- BaCdAsI (space group #166): r2SCAN+rVV10 hole mass (in the ab plane) 0.73 m_e, hole mass (along c) 31 m_e
- MnFeSe2 (space group #115): r2SCAN+rVV10 hole mass (in the ab plane) 5.6 m_e, hole mass (along c) 7.3 m_e